CuLiRu2Sc4 [P4/nmm, no. 129], 2/2 SL | HSE | cell volume per atom 16.9 Å^3/atom
Sn2Sr3Ba3O2 [R-3m, no. 166], 1/1 SL | PBEsol+D3 | cell volume per atom 28.5 Å^3/atom
U2SbAsSe2 [P21/m, no. 11], 2/2 SL | GGA-PBEsol | calculated energy band gap 0.00 eV
Ag2CaSrAs2 [P-3m1, no. 164] | PET-OMAD-S (machine-learned potential) | C44 27.56 GPa | ν (Hill average) 0.263 | speed of sound (longitudinal, polycrystalline) 4.010 km/s | transverse elastic wave velocity in the polycrystal 2.273 km/s | Debye temperature from elastic constants 265.5 K